According to r2SCAN+rVV10, PdCoO₂ (0001) deposited on La₂Pd₂O₅ (110) has a shortest distance across of 2.00 Å and an interface dipole of 3.47 eV.
According to r2SCAN+rVV10, TiAlN₂ (001) [rock salt (100)] deposited on cubic GeTe (100) has a shortest distance across of 2.87 Å and an interface dipole of -2.22 eV.